La3Rh2ZnGa2 (Ima2)
functional: HSE06
remark: doubtful: it includes the strain energy of another functional's geometry
energy per atom referenced to the Amm2 atomic arrangement: -0.916 meV atom⁻¹

orthorhombic ordered Ge0.25Sn0.75Te0.25Se0.75 (Imma), Imma configuration, 42% heteroatomic pairs
functional: PBEsol
remark: doubtful: the cells may differ in a second way, such as a distortion that only some of them made, so their differences needn't come from the stated change
energy per atom referenced to the Amm2 atomic arrangement: 14.59 meV atom⁻¹

monoclinic ordered Mg0.5Cd0.5S0.75Se0.25 (C2)
functional: WC
remark: doubtful: it includes the strain energy of another functional's geometry
energy per atom referenced to the Amm2 atomic arrangement: 0.099 meV atom⁻¹

Rb2K2Zn2SiGe (Cm), Cm order with 67% unlike pairs
functional: HSE06
remark: doubtful: it includes the strain energy of another functional's geometry
energy per atom referenced to the Amm2 atomic arrangement: 0.370 meV atom⁻¹

orthorhombic KTlInF7 (Immm), Imm2 configuration, 100% heteroatomic pairs
functional: r2SCAN
energy per atom referenced to the Amm2 atomic arrangement: -2.513 meV atom⁻¹

orthorhombic Ti3TaNb2GeSi2 (Imm2)
functional: HSE06
remark: doubtful: it includes the strain energy of another functional's geometry
energy per atom referenced to the Amm2 atomic arrangement: -0.036 meV atom⁻¹

Ti4Ir2Si3Ge (Immm)
functional: LDA
remark: doubtful: it includes the strain energy of another functional's geometry
energy per atom referenced to the Amm2 atomic arrangement: -0.847 meV atom⁻¹

Ta2V2CrRh (Cm)
functional: optB88-vdW
remark: doubtful: it includes the strain energy of another functional's geometry
energy per atom referenced to the Amm2 atomic arrangement: 12.56 meV atom⁻¹

monoclinic ordered In0.75Ga0.25P0.5As0.5 (C2)
functional: PBEsol+D3(BJ)
remark: doubtful: it includes the strain energy of another functional's geometry
energy per atom referenced to the Amm2 atomic arrangement: 2.180 meV atom⁻¹

orthorhombic PbHg3Te4 (Amm2), Imm2 site ordering
functional: HSE06
remark: doubtful: it includes the strain energy of another functional's geometry
energy per atom referenced to the Amm2 atomic arrangement: -0.067 meV atom⁻¹

orthorhombic ordered Cd0.25Hg0.75S0.5Te0.25Se0.25 (Imm2), Imm2 configuration, 100% heteroatomic pairs
functional: sX-LDA
remark: doubtful: it includes the strain energy of another functional's geometry
energy per atom referenced to the Amm2 atomic arrangement: -7.692 meV atom⁻¹

Cd2HgZnSe4 (Imm2)
functional: r²SCAN0
remark: doubtful: it includes the strain energy of another functional's geometry
energy per atom referenced to the Amm2 atomic arrangement: -1.132 meV atom⁻¹